Calculated properties

Q: What does HSE06 ΔSCF on r2SCAN+rVV10 geometries give for a surface Al atom (bonded to 5 O, and to F of the adsorbate; 2.0 Å below the adsorbate-free surface's top heavy atom) beside intact adsorbed CH3F on Al2O3 (amorphous, 7.2 surface OH per nm²) (areal coverage of 0.90 per square nanometer) (remark: its lab check passed, but had no case like this; one small patch, and a learned potential made the glass; the surface is metastable, as it has a lower form; its calibration, in a metal, may not carry over)?
A: The aluminum 2p3/2 ionisation energy referred to the adsorbate-free surface's vacuum level after calibration against a single measured line is 80.08 eV.

Task: estimate the PBEsol ΔSCF on r2SCAN+rVV10 geometries result for a surface Al atom (bonded to 9 Al, and to Cl of the adsorbate; 0.3 Å above the adsorbate-free surface's top heavy atom) beside intact adsorbed AlMe2Cl on clean Al(111) (areal coverage of 0.91 per square nanometer) (remark: its lab check passed, but had no case like this).
Answer: Al 2p3/2 BE (vs. EF, one-point calibration to experiment) 73.13 eV and ΔBE(Al 2p3/2) vs. the substrate peak 0.48 eV